{"formula": "double perovskite Cl6Cs2NaY", "xc": "r2SCAN+rVV10", "energy above hull [meV/atom]": 0.0, "cohesive energy [eV/atom]": 4.03, "density [g/cm³]": 3.26}